Calculated properties

crystal & case & method & remark & shortest interfacial N-Ti bond, adsorbate N to substrate Ti [angstrom] & largest-magnitude change in N-H bond length on adsorption (signed) [angstrom] \\
\hline
NH adsorbed on TiN(111), with a full layer of NH in the places of the next N & adsorbed as the whole molecule, 1.08 per square nanometre & r2SCAN+rVV10 & an idealized termination; a bond of the surface opens & 1.71 & -0.029 \\